First-principles data

| compound | system | functional | remark | core-level Ru 3d5/2 binding energy (from the Fermi level, calibrated to one measured line) [eV] | core-level Ru 3d5/2 binding-energy shift (relative to the substrate's own line) [eV] |
|---|---|---|---|---|---|
| Ru(0001) surface with a monolayer of hydrogen adsorbed at fcc hollow sites | surface Ru atom (bonded to 2 H and 9 Ru, and to O of the adsorbate; level with the adsorbate-free surface's top heavy atom; one of 3 alike) beside reacted butanal (turned into C4H9O (with H from the slab, on Ru)), adsorbed at an areal density of 0.99/nm² | PBEsol ΔSCF on r2SCAN+rVV10 geometries | its lab check passed, but had no case like this; other products may be lower | 279.98 | -0.02 |